Simulation summary

* ordered Ga0.5Al0.5Sb (I-42d, tetragonal), T/K = 300: r2SCAN+rVV10 percentage ratio of third-order to harmonic forces under classical thermal sampling 17, four-phonon scattering as a percentage of all scattering of heat-carrying phonons 19, percentage of κ_lat carried by phonon coherences 0.00
* Ca2Ta2O7 (calcium pyrotantalate) (C2/m, monoclinic), T/K = 600: r2SCAN percentage ratio of third-order to harmonic forces under classical thermal sampling 21, four-phonon scattering as a percentage of all scattering of heat-carrying phonons 19, percentage of κ_lat carried by phonon coherences 19
* Ba2Zn2O2TeSe (P3m1, trigonal), T/K = 300: r2SCAN percentage ratio of third-order to harmonic forces under classical thermal sampling 23, four-phonon scattering as a percentage of all scattering of heat-carrying phonons 8, percentage of κ_lat carried by phonon coherences 3
* ordered Mg0.5Cd0.5S (P3m1, trigonal), T/K = 300: r2SCAN percentage ratio of third-order to harmonic forces under classical thermal sampling 23, four-phonon scattering as a percentage of all scattering of heat-carrying phonons 17, percentage of κ_lat carried by phonon coherences 0.00
* CuCoO2 delafossite, T/K = 600: r2SCAN+U percentage ratio of third-order to harmonic forces under classical thermal sampling 20, four-phonon scattering as a percentage of all scattering of heat-carrying phonons 17, percentage of κ_lat carried by phonon coherences 0.00
* GeAs (germanium arsenide) (R3m, rhombohedral), T/K = 300: r2SCAN+rVV10 percentage ratio of third-order to harmonic forces under classical thermal sampling 15, four-phonon scattering as a percentage of all scattering of heat-carrying phonons 10, percentage of κ_lat carried by phonon coherences 0.00
* SrCuP2O7 (P2_1/c, monoclinic), T/K = 300: r2SCAN percentage ratio of third-order to harmonic forces under classical thermal sampling 14, four-phonon scattering as a percentage of all scattering of heat-carrying phonons 8, percentage of κ_lat carried by phonon coherences 18
* MgMnTeO6 (P-31c, trigonal), T/K = 600: r2SCAN+U percentage ratio of third-order to harmonic forces under classical thermal sampling 17, four-phonon scattering as a percentage of all scattering of heat-carrying phonons 7, percentage of κ_lat carried by phonon coherences 7
* GePO3F (P2_1/c, monoclinic), T/K = 300: r2SCAN+rVV10 percentage ratio of third-order to harmonic forces under classical thermal sampling 14, four-phonon scattering as a percentage of all scattering of heat-carrying phonons 26, percentage of κ_lat carried by phonon coherences 13
* Ba4PtO6 (R-3c, rhombohedral), T/K = 600: r2SCAN percentage ratio of third-order to harmonic forces under classical thermal sampling 25, four-phonon scattering as a percentage of all scattering of heat-carrying phonons 10, percentage of κ_lat carried by phonon coherences 26
* ordered ZnSe0.75S0.25 (R3m, rhombohedral), T/K = 300: r2SCAN percentage ratio of third-order to harmonic forces under classical thermal sampling 21, four-phonon scattering as a percentage of all scattering of heat-carrying phonons 15, percentage of κ_lat carried by phonon coherences 2
* Sr2Cu2TeO6Br2 (P2_1/c, monoclinic), T/K = 300: r2SCAN percentage ratio of third-order to harmonic forces under classical thermal sampling 15, four-phonon scattering as a percentage of all scattering of heat-carrying phonons 10, percentage of κ_lat carried by phonon coherences 20
* SnIrSe (P2_1/c, monoclinic), T/K = 300: r2SCAN percentage ratio of third-order to harmonic forces under classical thermal sampling 14, four-phonon scattering as a percentage of all scattering of heat-carrying phonons 2, percentage of κ_lat carried by phonon coherences 1
* La6MnGe2S14 (P3, trigonal), T/K = 600: r2SCAN percentage ratio of third-order to harmonic forces under classical thermal sampling 24, four-phonon scattering as a percentage of all scattering of heat-carrying phonons 8, percentage of κ_lat carried by phonon coherences 26
* LiZrNiGa (F-43m, cubic), T/K = 600: r2SCAN percentage ratio of third-order to harmonic forces under classical thermal sampling 17, four-phonon scattering as a percentage of all scattering of heat-carrying phonons 29, percentage of κ_lat carried by phonon coherences 2
* TiTa2O6 (P42/mnm), at 300 K: r2SCAN+U percentage ratio of third-order to harmonic forces under classical thermal sampling 17, four-phonon scattering as a percentage of all scattering of heat-carrying phonons 10, percentage of κ_lat carried by phonon coherences 7
* TaVO4 (P2/c, monoclinic), T/K = 600: r2SCAN+U percentage ratio of third-order to harmonic forces under classical thermal sampling 21, four-phonon scattering as a percentage of all scattering of heat-carrying phonons 7, percentage of κ_lat carried by phonon coherences 11
* BaCoV2O8 (P-3, trigonal), T/K = 300: r2SCAN+U percentage ratio of third-order to harmonic forces under classical thermal sampling 15, four-phonon scattering as a percentage of all scattering of heat-carrying phonons 8, percentage of κ_lat carried by phonon coherences 11
* carlfriesite (CaTe3O8), T/K = 600: r2SCAN percentage ratio of third-order to harmonic forces under classical thermal sampling 19, four-phonon scattering as a percentage of all scattering of heat-carrying phonons 9, percentage of κ_lat carried by phonon coherences 26
* BaB2S6 (Cmce, orthorhombic), T/K = 300: r2SCAN percentage ratio of third-order to harmonic forces under classical thermal sampling 16, four-phonon scattering as a percentage of all scattering of heat-carrying phonons 12, percentage of κ_lat carried by phonon coherences 9
* CuAl5Se8 (C2, monoclinic), T/K = 600: r2SCAN percentage ratio of third-order to harmonic forces under classical thermal sampling 25, four-phonon scattering as a percentage of all scattering of heat-carrying phonons 17, percentage of κ_lat carried by phonon coherences 7
* YSiBO5 (P3_1, trigonal), T/K = 600: r2SCAN percentage ratio of third-order to harmonic forces under classical thermal sampling 17, four-phonon scattering as a percentage of all scattering of heat-carrying phonons 16, percentage of κ_lat carried by phonon coherences 38
* Zr2Ni2AlBi (I-42d), at 600 K: r2SCAN percentage ratio of third-order to harmonic forces under classical thermal sampling 17, four-phonon scattering as a percentage of all scattering of heat-carrying phonons 5, percentage of κ_lat carried by phonon coherences 4
* Cu2HgGeSe3S (Cm), at 300 K: r2SCAN percentage ratio of third-order to harmonic forces under classical thermal sampling 24, four-phonon scattering as a percentage of all scattering of heat-carrying phonons 19, percentage of κ_lat carried by phonon coherences 6
* B-type Sc2O3 (C2/m), at 600 K: r2SCAN percentage ratio of third-order to harmonic forces under classical thermal sampling 19, four-phonon scattering as a percentage of all scattering of heat-carrying phonons 17, percentage of κ_lat carried by phonon coherences 33
* CaF2 (calcium fluoride) (P4_2/mnm, tetragonal), T/K = 300: r2SCAN percentage ratio of third-order to harmonic forces under classical thermal sampling 22, four-phonon scattering as a percentage of all scattering of heat-carrying phonons 19, percentage of κ_lat carried by phonon coherences 5
* CuMgP2O7 (P-1, triclinic), T/K = 300: r2SCAN percentage ratio of third-order to harmonic forces under classical thermal sampling 13, four-phonon scattering as a percentage of all scattering of heat-carrying phonons 15, percentage of κ_lat carried by phonon coherences 10
* CuPtWO6 (Pc, monoclinic), T/K = 600: r2SCAN percentage ratio of third-order to harmonic forces under classical thermal sampling 20, four-phonon scattering as a percentage of all scattering of heat-carrying phonons 10, percentage of κ_lat carried by phonon coherences 15
* 4H-BaSrMn2O6, T/K = 600: r2SCAN+U percentage ratio of third-order to harmonic forces under classical thermal sampling 21, four-phonon scattering as a percentage of all scattering of heat-carrying phonons 22, percentage of κ_lat carried by phonon coherences 23
* tetradymite Bi2Te2S, T/K = 600: r2SCAN+rVV10 percentage ratio of third-order to harmonic forces under classical thermal sampling 26, four-phonon scattering as a percentage of all scattering of heat-carrying phonons 19, percentage of κ_lat carried by phonon coherences 15
* Ca8N4S (F-43m, cubic), T/K = 600: r2SCAN percentage ratio of third-order to harmonic forces under classical thermal sampling 28, four-phonon scattering as a percentage of all scattering of heat-carrying phonons 7, percentage of κ_lat carried by phonon coherences 23
* Y3InS6 (Pnnm, orthorhombic), T/K = 300: r2SCAN percentage ratio of third-order to harmonic forces under classical thermal sampling 17, four-phonon scattering as a percentage of all scattering of heat-carrying phonons 10, percentage of κ_lat carried by phonon coherences 23